Relaxed structures from a DFT study of CH3CH(CH3)OH adsorbed on Mo(110) precovered with 2.9 (CH3)3CN per nm²

They can include metastable forms and reference structures, such as a clean host or a free molecule. Learned potentials proposed many of the starting structures, and made any amorphous part.

A slab (C23H53Mo100N5O), relaxed in rev-vdW-DF2 with the first 50 atoms held:
182
Lattice="13.6343 0 0 -4.5448 12.8545 0 0 0 25" pbc="T T F"
Mo 0 0 6
Mo 2.727 0 6
Mo 5.454 0 6
Mo 8.181 0 6
Mo 10.907 0 6
Mo -0.909 2.571 6
Mo 1.818 2.571 6
Mo 4.545 2.571 6
Mo 7.272 2.571 6
Mo 9.998 2.571 6
Mo -1.818 5.142 6
Mo 0.909 5.142 6
Mo 3.636 5.142 6
Mo 6.363 5.142 6
Mo 9.089 5.142 6
Mo -2.727 7.713 6
Mo 0 7.713 6
Mo 2.727 7.713 6
Mo 5.454 7.713 6
Mo 8.181 7.713 6
Mo -3.636 10.284 6
Mo -0.909 10.284 6
Mo 1.818 10.284 6
Mo 4.545 10.284 6
Mo 7.272 10.284 6
Mo 0.909 1.286 8.226
Mo 3.636 1.286 8.226
Mo 6.363 1.286 8.226
Mo 9.089 1.286 8.226
Mo 11.816 1.286 8.226
Mo 0 3.856 8.226
Mo 2.727 3.856 8.226
Mo 5.454 3.856 8.226
Mo 8.181 3.856 8.226
Mo 10.907 3.856 8.226
Mo -0.909 6.427 8.226
Mo 1.818 6.427 8.226
Mo 4.545 6.427 8.226
Mo 7.272 6.427 8.226
Mo 9.999 6.427 8.226
Mo -1.818 8.998 8.226
Mo 0.909 8.998 8.226
Mo 3.636 8.998 8.226
Mo 6.363 8.998 8.226
Mo 9.089 8.998 8.226
Mo -2.727 11.569 8.226
Mo 0 11.569 8.226
Mo 2.727 11.569 8.226
Mo 5.454 11.569 8.226
Mo 8.181 11.569 8.226
Mo 1.821 2.581 10.392
Mo 10.012 2.553 10.414
Mo 0.019 7.725 10.412
Mo 5.463 7.708 10.445
Mo -3.63 10.294 10.445
Mo 1.815 10.262 10.425
Mo 4.538 10.288 10.441
Mo 7.277 10.258 10.433
Mo 2.723 0.013 10.461
Mo -0.908 2.567 10.481
Mo 4.539 2.575 10.46
Mo 7.286 2.561 10.458
Mo 0.906 5.14 10.472
Mo 3.648 5.145 10.477
Mo 6.357 5.131 10.455
Mo 9.086 5.134 10.481
Mo 11.804 5.151 10.471
Mo -2.725 7.718 10.479
Mo 2.728 7.716 10.468
Mo 8.179 7.712 10.486
Mo -0.899 10.279 10.459
Mo 0.919 12.846 10.464
Mo 3.63 12.853 10.466
Mo 6.37 12.853 10.482
Mo 9.084 12.852 10.464
Mo 0.932 1.311 12.636
Mo 3.625 1.27 12.575
Mo 6.341 1.309 12.642
Mo 0.091 3.818 12.593
Mo 5.512 3.833 12.633
Mo 8.188 3.878 12.575
Mo -0.903 6.427 12.643
Mo 1.719 6.494 12.585
Mo -1.832 8.974 12.562
Mo 3.647 8.99 12.559
Mo 6.314 9.018 12.618
Mo -2.69 11.511 12.596
Mo 5.532 11.523 12.575
Mo 0.003 11.578 12.558
Mo 2.758 11.591 12.619
Mo 8.202 11.583 12.644
Mo 9.125 1.291 12.666
Mo 11.797 1.3 12.687
Mo 2.725 3.827 12.65
Mo 10.91 3.791 12.655
Mo 4.516 6.393 12.665
Mo 7.302 6.445 12.671
Mo 10.036 6.379 12.686
Mo 0.926 9.009 12.679
Mo 9.081 8.988 12.673
N 7.69 0.329 13.934
N 4.122 4.73 13.943
N 11.448 5.391 13.945
N 13.283 0.311 13.95
N 7.642 8.113 13.96
H 2.035 9.46 14.929
O 1.052 9.554 14.946
H -0.21 4.03 15.056
H -3.406 11.293 15.106
C 7.742 0.249 15.423
C 13.502 0.199 15.427
H 3.055 2.672 15.422
H 10.98 3.154 15.433
C 4.046 4.611 15.432
C 11.646 5.227 15.418
H 0.129 5.743 15.416
H 5.067 12.002 15.367
H -2.513 12.811 15.409
H 0.886 2.11 15.544
H 1.941 4.068 15.465
C 7.596 8.196 15.452
H 5.422 8.41 15.529
H 6.291 9.946 15.465
H 3.634 10.962 15.511
H 9.381 1.66 15.601
H 5.394 2.933 15.628
H 6.236 4.485 15.55
H 8.389 6.171 15.64
H -1.846 7.377 15.642
H 9.746 8.56 15.562
H -1.461 9.692 15.585
H 8.746 10.015 15.613
H 7.432 11.503 15.561
H 1.34 11.976 15.596
H 5.665 0.881 15.665
H 7.771 2.417 15.657
H 9.688 4.331 15.75
C -0.52 4.893 15.679
H 2.807 6.37 15.689
H 4.548 6.712 15.736
C -3.406 12.232 15.695
C 2.901 3.682 15.838
H 6.629 6.298 15.751
C 4.074 11.917 15.84
H 12.782 2.175 15.938
C 10.748 4.104 15.944
H 0.267 7.893 15.913
C 6.32 8.932 15.887
C 6.324 0.056 15.977
H 11.413 0.274 15.975
C 8.353 1.54 15.979
C 0.063 1.582 16.044
C 5.347 3.983 15.951
C 3.781 5.989 16.042
C 7.567 6.785 16.036
C 8.81 8.978 15.956
C 11.311 6.526 16.148
C 7.715 12.432 16.069
H 10.231 6.696 16.162
C 0.49 8.946 16.156
C -0.788 9.704 16.459
H -0.348 4.616 16.733
H -0.563 10.754 16.699
H -3.319 11.957 16.759
H 2.84 3.6 16.936
H 4.214 11.888 16.934
H 10.887 3.965 17.029
H 2.443 8.496 17.001
H 6.275 9.009 16.987
H 6.345 0.021 17.079
H 0.302 1.493 17.117
H 8.386 1.518 17.081
H 5.385 4.01 17.053
H 3.764 5.935 17.143
H 7.627 6.806 17.137
H 8.852 8.978 17.058
H 7.881 12.22 17.138
H -1.973 6.483 17.193
C 1.513 9.018 17.276
H -1.315 9.247 17.311
H 1.752 10.064 17.52
H 1.112 8.534 18.18

A slab (C23H53Mo100N5O), relaxed in rev-vdW-DF2 with the first 50 atoms held:
182
Lattice="13.6343 0 0 -4.5448 12.8545 0 0 0 25" pbc="T T F"
Mo 0 0 6
Mo 2.727 0 6
Mo 5.454 0 6
Mo 8.181 0 6
Mo 10.907 0 6
Mo -0.909 2.571 6
Mo 1.818 2.571 6
Mo 4.545 2.571 6
Mo 7.272 2.571 6
Mo 9.998 2.571 6
Mo -1.818 5.142 6
Mo 0.909 5.142 6
Mo 3.636 5.142 6
Mo 6.363 5.142 6
Mo 9.089 5.142 6
Mo -2.727 7.713 6
Mo 0 7.713 6
Mo 2.727 7.713 6
Mo 5.454 7.713 6
Mo 8.181 7.713 6
Mo -3.636 10.284 6
Mo -0.909 10.284 6
Mo 1.818 10.284 6
Mo 4.545 10.284 6
Mo 7.272 10.284 6
Mo 0.909 1.286 8.226
Mo 3.636 1.286 8.226
Mo 6.363 1.286 8.226
Mo 9.089 1.286 8.226
Mo 11.816 1.286 8.226
Mo 0 3.856 8.226
Mo 2.727 3.856 8.226
Mo 5.454 3.856 8.226
Mo 8.181 3.856 8.226
Mo 10.907 3.856 8.226
Mo -0.909 6.427 8.226
Mo 1.818 6.427 8.226
Mo 4.545 6.427 8.226
Mo 7.272 6.427 8.226
Mo 9.999 6.427 8.226
Mo -1.818 8.998 8.226
Mo 0.909 8.998 8.226
Mo 3.636 8.998 8.226
Mo 6.363 8.998 8.226
Mo 9.089 8.998 8.226
Mo -2.727 11.569 8.226
Mo 0 11.569 8.226
Mo 2.727 11.569 8.226
Mo 5.454 11.569 8.226
Mo 8.181 11.569 8.226
Mo 5.459 0.005 10.393
Mo 9.098 5.139 10.447
Mo 3.657 5.151 10.411
Mo 0.003 7.724 10.44
Mo 5.448 7.698 10.431
Mo 8.174 7.714 10.441
Mo 10.911 7.688 10.433
Mo -4.53 12.841 10.412
Mo 8.177 0 10.462
Mo 1.807 2.581 10.471
Mo 4.545 2.569 10.471
Mo 7.284 2.572 10.476
Mo 9.993 2.56 10.453
Mo 12.721 2.564 10.481
Mo 0.909 5.146 10.474
Mo 6.371 5.143 10.465
Mo 11.813 5.141 10.485
Mo 2.733 7.713 10.461
Mo -3.628 10.283 10.479
Mo -0.913 10.281 10.464
Mo 1.824 10.293 10.467
Mo 4.554 10.274 10.475
Mo 7.269 10.288 10.46
Mo 6.376 12.846 10.459
Mo -1.813 12.852 10.479
Mo 1.783 6.386 12.544
Mo 3.732 1.244 12.595
Mo 6.362 1.25 12.648
Mo 9.145 1.265 12.629
Mo 11.823 1.314 12.576
Mo 2.737 3.852 12.641
Mo 5.359 3.924 12.593
Mo 4.584 6.426 12.626
Mo 7.276 6.431 12.579
Mo 9.946 6.449 12.622
Mo 0.944 8.932 12.595
Mo -1.794 9.017 12.646
Mo 3.602 8.982 12.624
Mo 6.423 9.037 12.601
Mo 9.176 8.957 12.575
Mo 2.723 11.535 12.583
Mo 0.025 11.59 12.64
Mo 0.918 1.228 12.652
Mo 0.036 3.807 12.689
Mo 8.155 3.829 12.659
Mo 10.94 3.877 12.674
Mo -0.925 6.423 12.67
Mo -2.745 11.591 12.682
Mo 5.437 11.594 12.65
Mo 8.225 11.587 12.655
N 7.748 2.17 13.934
N 1.446 2.832 13.948
N 6.799 10.625 13.933
N 11.278 5.542 13.963
N -1.28 10.61 13.954
O 4.229 7.566 14.647
H 5.196 7.687 14.833
H 3.411 1.456 15.052
H 0.235 8.777 15.16
H 8.672 9.322 15.334
H 0.95 0.61 15.417
C 7.688 2.07 15.425
C 1.646 2.667 15.42
H 3.763 3.167 15.41
H 2.602 6.598 15.352
H 1.074 10.324 15.45
C -1.085 10.513 15.434
C 6.905 10.582 15.42
H 6.697 0.129 15.45
H 5.584 1.525 15.494
H 9.878 1.976 15.526
C 11.253 5.646 15.454
H -0.23 6.022 15.543
H 9.935 7.384 15.451
H -1.238 7.472 15.541
H 8.644 11.881 15.486
H 9.057 0.413 15.585
H 12.038 3.618 15.638
H 9.078 5.845 15.567
H 7.169 8.411 15.561
H -2.581 8.935 15.559
H 4.944 9.675 15.643
H -0.088 12.435 15.566
H 7.091 12.744 15.614
C 3.112 2.321 15.676
H 6.461 3.839 15.68
H 8.201 4.169 15.684
H 1.853 4.805 15.689
H 4.597 5.151 15.675
C 0.194 9.723 15.733
H -0.32 1.799 15.765
C 3.512 7.009 15.824
C 7.694 9.339 15.845
H 4.929 11.432 15.759
C 6.549 1.144 15.858
C 9 1.456 15.928
C 0.737 1.554 15.945
H 10.288 3.763 15.858
C -1.168 6.45 15.925
C 9.979 6.381 15.896
C 7.632 11.835 15.92
H -1.839 12.485 15.907
C 7.437 3.456 16.019
C 5.503 10.535 16.028
H -3.182 10.552 15.954
C -0.922 11.903 16.045
H 0.251 4.172 16.128
C 11.246 4.248 16.07
C -2.324 9.874 16.064
C 1.324 3.965 16.159
H 2.695 8.96 16.279
C 4.363 5.915 16.431
H 3.288 2.043 16.729
H 5.31 6.331 16.816
C 3.135 8.102 16.802
H 0.267 9.474 16.805
H 7.872 9.332 16.934
H 6.504 1.076 16.958
H 0.887 1.397 17.026
H 9.046 1.466 17.03
H -1.123 6.493 17.027
H 9.952 6.482 16.994
H 7.722 11.826 17.019
H 7.442 3.423 17.121
H -2.167 9.672 17.136
H 5.558 10.469 17.127
H -0.716 11.824 17.126
H 1.627 3.89 17.216
H 11.376 4.293 17.164
H 3.834 5.44 17.271
H 4.003 8.443 17.384
H 2.386 7.704 17.505

A slab (C23H53Mo100N5O), relaxed in rev-vdW-DF2 with the first 50 atoms held:
182
Lattice="13.6343 0 0 -4.5448 12.8545 0 0 0 25" pbc="T T F"
Mo 0 0 6
Mo 2.727 0 6
Mo 5.454 0 6
Mo 8.181 0 6
Mo 10.907 0 6
Mo -0.909 2.571 6
Mo 1.818 2.571 6
Mo 4.545 2.571 6
Mo 7.272 2.571 6
Mo 9.998 2.571 6
Mo -1.818 5.142 6
Mo 0.909 5.142 6
Mo 3.636 5.142 6
Mo 6.363 5.142 6
Mo 9.089 5.142 6
Mo -2.727 7.713 6
Mo 0 7.713 6
Mo 2.727 7.713 6
Mo 5.454 7.713 6
Mo 8.181 7.713 6
Mo -3.636 10.284 6
Mo -0.909 10.284 6
Mo 1.818 10.284 6
Mo 4.545 10.284 6
Mo 7.272 10.284 6
Mo 0.909 1.286 8.226
Mo 3.636 1.286 8.226
Mo 6.363 1.286 8.226
Mo 9.089 1.286 8.226
Mo 11.816 1.286 8.226
Mo 0 3.856 8.226
Mo 2.727 3.856 8.226
Mo 5.454 3.856 8.226
Mo 8.181 3.856 8.226
Mo 10.907 3.856 8.226
Mo -0.909 6.427 8.226
Mo 1.818 6.427 8.226
Mo 4.545 6.427 8.226
Mo 7.272 6.427 8.226
Mo 9.999 6.427 8.226
Mo -1.818 8.998 8.226
Mo 0.909 8.998 8.226
Mo 3.636 8.998 8.226
Mo 6.363 8.998 8.226
Mo 9.089 8.998 8.226
Mo -2.727 11.569 8.226
Mo 0 11.569 8.226
Mo 2.727 11.569 8.226
Mo 5.454 11.569 8.226
Mo 8.181 11.569 8.226
Mo 2.732 0.007 10.435
Mo 4.538 2.557 10.439
Mo 10.004 2.576 10.401
Mo 3.669 5.149 10.438
Mo 0.02 7.716 10.421
Mo 8.194 7.708 10.407
Mo 1.803 10.269 10.43
Mo 9.091 12.823 10.432
Mo 10.899 0.006 10.456
Mo 1.813 2.574 10.471
Mo 7.276 2.571 10.476
Mo 12.724 2.567 10.482
Mo -1.809 5.145 10.48
Mo 0.918 5.142 10.477
Mo 6.359 5.144 10.473
Mo 9.094 5.144 10.478
Mo 2.719 7.719 10.459
Mo 5.47 7.712 10.467
Mo 10.908 7.707 10.472
Mo -3.638 10.29 10.471
Mo -0.903 10.281 10.469
Mo 4.534 10.289 10.47
Mo 7.276 10.272 10.459
Mo 0.915 12.847 10.46
Mo 3.637 12.844 10.469
Mo -1.752 8.937 12.536
Mo 3.695 1.234 12.615
Mo 0.931 1.255 12.628
Mo 6.307 1.341 12.596
Mo 11.828 1.303 12.563
Mo 2.757 3.839 12.628
Mo 8.26 3.785 12.58
Mo -0.911 6.398 12.647
Mo 1.808 6.417 12.558
Mo 4.524 6.437 12.64
Mo 3.636 8.997 12.575
Mo 6.354 8.998 12.572
Mo 0.017 11.576 12.556
Mo 8.147 11.6 12.618
Mo 9.11 1.308 12.654
Mo 0.042 3.82 12.697
Mo 10.907 3.844 12.679
Mo 5.451 3.858 12.675
Mo 7.293 6.443 12.653
Mo 9.945 6.46 12.651
Mo 0.938 8.97 12.687
Mo 9.08 8.979 12.656
Mo -2.739 11.561 12.675
Mo 2.753 11.588 12.658
Mo 5.495 11.552 12.651
N 5.935 5.459 13.936
N 11.334 5.491 13.944
N 9.488 10.639 13.938
N 4.134 12.533 13.947
N 1.459 2.807 13.96
H -0.176 9.928 14.813
H 3.657 1.69 15.032
O 0.374 9.124 15.003
H -0.098 4.805 15.224
H 2.306 0.537 15.279
C 1.733 2.648 15.429
H 3.321 4.099 15.404
C 6.013 5.431 15.43
C 11.491 5.474 15.428
H -0.269 6.567 15.405
H 8.921 8.477 15.409
C 9.418 10.585 15.429
C 4.106 12.649 15.435
H 6.896 1.078 15.46
H 9.23 1.893 15.462
H 11.392 3.3 15.549
H 5.13 3.413 15.513
H 8.171 5.444 15.488
H 7.427 7.067 15.531
H 7.506 9.553 15.518
H 7.788 12.02 15.53
H 1.964 12.204 15.549
H 10.605 0.764 15.562
C 2.729 1.493 15.617
H -0.27 1.783 15.599
H 6.895 3.46 15.648
H 3.905 6.001 15.576
H -2.396 7.604 15.648
H 2.391 7.644 15.594
H -2.32 9.531 15.608
H 2.078 10.122 15.615
C -0.658 5.593 15.749
H 5.049 7.349 15.723
H 4.028 10.474 15.683
H -2.182 11.299 15.737
H -4.226 12.731 15.653
H 9.829 4.117 15.779
H 9.724 6.685 15.802
H 5.657 11.16 15.766
C 7.221 0.114 15.892
C 9.568 0.935 15.892
C 5.969 3.982 15.939
H 1.761 4.801 15.854
C 7.335 6.033 15.891
C 8.544 9.406 15.858
C 2.398 3.915 15.967
C 10.906 4.18 15.999
C 4.877 6.294 15.991
C 10.791 6.683 16.043
C -2.807 10.432 16.008
C 8.797 11.876 15.952
C 1.329 9.451 16.067
C 4.606 11.334 16.05
C 0.442 2.348 16.217
H -0.054 3.267 16.541
C 1.995 8.159 16.482
H 3.035 1.396 16.672
H -0.469 5.504 16.834
H 0.14 11.093 16.859
H 7.165 0.193 16.991
H 9.557 1.025 16.992
H 2.655 3.799 17.033
H 5.886 3.959 17.038
H 7.403 6.036 16.993
H 1.284 7.493 16.995
H 8.545 9.29 16.955
H 0.669 1.759 17.119
H 11.04 4.136 17.093
H 4.83 6.212 17.09
H 10.903 6.676 17.14
H -2.84 10.352 17.107
H 8.721 11.856 17.052
H 2.834 8.37 17.161
C 0.605 10.155 17.2
H 4.544 11.372 17.151
H -0.178 9.505 17.621
H 1.319 10.405 18
